* α-Al2O3, complex formed by Zn on the Al site and Zn on the Al site, charge 0, spin 1, about Ci symmetry, nucleus: O with 2 Al at 1.85 to 1.94 Å and 2 Zn at 1.98 to 2.16 Å, with the most spin, mean of 2 alike: HSE06 (remark: HSE06, which gave the structure, may spread the hole too far) isotropic ¹⁷O hyperfine coupling a -20.2 MHz, axial ¹⁷O hyperfine coupling b (A∥ = a + 2b) -48.1 MHz, quadrupole coupling eQVzz/h of ¹⁷O -10.9 MHz, field-gradient asymmetry η 0.16, net spin on the atom (in its Voronoi cell) 0.602 electrons, net s spin on the atom (in its PAW sphere) 0.009 electrons